Computed values

Task: estimate the Stillinger-Weber (force field) result for rhombohedral Hg7S2Se5 (space group R3m, No. 160).
Answer: lowest zone-center optical phonon frequency (negative if imaginary) 19.79 cm^-1

Task: estimate the DFT-PBEsol result for monoclinic HfSiN2O (space group Cc, No. 9).
Answer: lowest zone-center optical phonon frequency (negative if imaginary) 108.8 cm^-1

Q: What does PBE+D3(BJ) give for hexagonal ordered W0.5Mo0.5Te2 (space group P-6m2, No. 187)?
A: The lowest zone-center optical phonon frequency (negative if imaginary) is 29.73 cm^-1.

Task: estimate the PET-OMat-S (machine-learned potential) result for trigonal CdGeN2 (space group P3m1, No. 156).
Answer: lowest zone-center optical phonon frequency (negative if imaginary) 88.52 cm^-1

Task: estimate the PET-MAD-S 1.6+D3(BJ) (machine-learned potential) result for trigonal Cd2ZnCl6 (space group P-3m1, No. 164).
Answer: lowest zone-center optical phonon frequency (negative if imaginary) 20.30 cm^-1

Q: What does PET-OMAD-S (machine-learned potential) give for rhombohedral Zr2MoNb2N5 (space group R3m, No. 160)?
A: The lowest zone-center optical phonon frequency (negative if imaginary) is 84.08 cm^-1.

Task: estimate the DFT-PBEsol result for trigonal Cs2TiF6 (space group P-3m1, No. 164).
Answer: lowest zone-center optical phonon frequency (negative if imaginary) 51.15 cm^-1, orientationally averaged electronic relative permittivity εr,∞ 2.483, n_avg (long-wavelength limit, mean over directions) 1.576 and birefringence (ne − no) -0.033

Task: estimate the DFT-PBE result for Sc2O2Te (space group I4/mmm).
Answer: lowest zone-center optical phonon frequency (negative if imaginary) 49.72 cm^-1

Task: estimate the PET-OMAD-S (machine-learned potential) result for trigonal WGeSi2O8 (space group P3m1, No. 156).
Answer: lowest zone-center optical phonon frequency (negative if imaginary) -149.3 cm^-1

Task: estimate the SevenNet-l3i5 (machine-learned potential) result for trigonal LiGaSTe (space group P3m1, No. 156).
Answer: lowest zone-center optical phonon frequency (negative if imaginary) -57.47 cm^-1

Q: What does revPBE give for alpha-Ti (space group P63/mmc) (+1.8% shear strain between [0001] and [1-100])?
A: The lowest zone-center optical phonon frequency (negative if imaginary) is 130.7 cm^-1.

Task: estimate the WC result for cubic CaF2 (+1% equibiaxial strain in (001)).
Answer: lowest zone-center optical phonon frequency (negative if imaginary) 250.8 cm^-1

Task: estimate the EAM (force field) result for L12-ordered Cu3Ag (+1% equibiaxial strain in (001)).
Answer: lowest zone-center optical phonon frequency (negative if imaginary) 123.1 cm^-1

Task: estimate the DFT (LDA) result for hexagonal MoSeTe (space group P-6m2, No. 187) (-3% (0001) biaxial strain, out-of-plane dimension fixed).
Answer: lowest zone-center optical phonon frequency (negative if imaginary) 35.97 cm^-1

Task: estimate the DFT (r2SCAN) result for hexagonal V4C3Si (space group P6_3/mmc, No. 194).
Answer: lowest zone-center optical phonon frequency (negative if imaginary) 77.03 cm^-1

Q: What does DFT (LDA) give for trigonal MgAl2 (space group P-3m1, No. 164)?
A: The lowest zone-center optical phonon frequency (negative if imaginary) is 129.5 cm^-1.

Task: estimate the PET-MAD-S 1.6 (machine-learned potential) result for tetragonal Pb5SSeTe3 (space group I4mm, No. 107).
Answer: lowest zone-center optical phonon frequency (negative if imaginary) -90.99 cm^-1

Q: What does DFT-PBEsol give for cubic MgIr2O4 (space group Fd-3m, No. 227) (+1% equibiaxial strain in (001))?
A: The lowest zone-center optical phonon frequency (negative if imaginary) is 126.0 cm^-1.

Task: estimate the MACE-MPA-0 (machine-learned potential) result for orthorhombic Ru3Co5 (space group Pmm2, No. 25).
Answer: lowest zone-center optical phonon frequency (negative if imaginary) 115.8 cm^-1

Q: What does DFT-PBE give for cubic NiAs2 (space group Pa-3, No. 205) (lattice parameters set to PtAs2 values)?
A: The lowest zone-center optical phonon frequency (negative if imaginary) is 85.11 cm^-1.

Q: What does PET-OMAD-S (machine-learned potential) give for Ta3VO10 (space group Pm)?
A: The lowest zone-center optical phonon frequency (negative if imaginary) is -571.2 cm^-1.

Task: estimate the SevenNet-0 (machine-learned potential) result for hexagonal ordered CuS0.5Se0.5 (space group P-6m2, No. 187).
Answer: lowest zone-center optical phonon frequency (negative if imaginary) -74.13 cm^-1

Task: estimate the DFT (r2SCAN) result for cubic NiSc (space group Pm-3m, No. 221) (+1.5% equibiaxial strain in (001)).
Answer: lowest zone-center optical phonon frequency (negative if imaginary) 194.3 cm^-1

Q: What does PET-OMat-S (machine-learned potential) give for trigonal In2NP (space group P3m1, No. 156)?
A: The lowest zone-center optical phonon frequency (negative if imaginary) is 55.60 cm^-1.

Q: What does PET-MAD-S 1.6 (machine-learned potential) give for rhombohedral B2NP (space group R3m, No. 160) (-1% equibiaxial strain in (0001))?
A: The lowest zone-center optical phonon frequency (negative if imaginary) is 306.3 cm^-1.

Task: estimate the DFT-PBE result for cubic WO3 (space group Pm-3m, No. 221) (+1.5% equibiaxial strain in (110)).
Answer: lowest zone-center optical phonon frequency (negative if imaginary) -342.9 cm^-1

Task: estimate the PET-OMat-S (machine-learned potential) result for InWO3 (space group Pm-3m) (+0.75% uniaxial strain along [001]).
Answer: lowest zone-center optical phonon frequency (negative if imaginary) 84.65 cm^-1

Q: What does DFT-PBEsol give for cubic Mo3Pt (space group Pm-3m, No. 221)?
A: The lowest zone-center optical phonon frequency (negative if imaginary) is 146.3 cm^-1.

Task: estimate the SevenNet-l3i5 (machine-learned potential) result for cubic CsPbBr3 (space group Pm-3m, No. 221).
Answer: lowest zone-center optical phonon frequency (negative if imaginary) 14.10 cm^-1

Task: estimate the PET-OMat-S (machine-learned potential) result for monoclinic In2GaAlSb4 (space group Cm, No. 8).
Answer: lowest zone-center optical phonon frequency (negative if imaginary) 33.22 cm^-1

Q: What does EAM (force field) give for orthorhombic TiW (space group Cmmm, No. 65) (uniaxial [010] strain of -1.5%)?
A: The lowest zone-center optical phonon frequency (negative if imaginary) is 108.6 cm^-1.

Q: What does PET-MAD-S 1.6 (machine-learned potential) give for tetragonal Ti4AlSi3 (space group I4/mmm, No. 139)?
A: The lowest zone-center optical phonon frequency (negative if imaginary) is 92.27 cm^-1.